Simulation summary

CCSD(T) with measured sublimation enthalpies run on reaction MoCp(CO)2(NO)(g) → Mo(s) + 3/2 C2H2(g) + HCN(g) + 3 CO(g) + 1/2 H2(g) finished: reaction enthalpy at 298 K = 3.63 eV